Task: estimate the PBE result for Cd4SeTe3 (P3m1).
Answer: electron effective mass m* 0.06 m0